Computed values

We ran r²SCAN on a C_i center in zincblende Si0.5Ge0.5 (an ordered alloy, charge +1, C2v symmetry, local vibrational mode: the 4th highest of 4, in a phonon gap) (remark: its lab check passed, but had no case like this) and found that its change in harmonic wavenumber when the defect's carbon-12 atom is replaced by carbon-13 is -8.8 cm-1.

When a nearest-neighbor C_i–N_i pair in 4H-SiC (4H polytype, charge -1, C1 symmetry, local vibrational mode: the 7th highest of 7, mostly of atoms other than the defect's N and C, in a phonon gap) is calculated with r²SCAN (remark: its lab check passed, but had no case like this), the change in harmonic wavenumber when the defect's carbon-12 atom is replaced by carbon-13 is -1.3 cm-1 and the isotope shift of the harmonic wavenumber (¹³C in place of ¹²C at a nearby C) is -13.0 cm-1.